Calculated properties

crystal, system, functional, remark, energy of the solute at its most stable segregation site minus that on a substitutional site in bulk CuAl₂ [eV]
substitutional Ti on the Al sublattice at the (211) twin boundary in θ-CuAl₂, one solute atom per 0.74 nm², GGA-PBEsol, not checked against measurements, -0.57